{"formula": "CF4 adsorbed on the Ru(0001)(2×2)-O surface with O in hcp hollows at 1/4 ML", "case": "intact molecule, surface coverage 0.99 nm^-2", "xc": "r2SCAN+rVV10", "closest bonding distance of adsorbate F to surface Ru [Å]": 2.69, "largest Δr(C–F) upon adsorption [Å]": 0.022}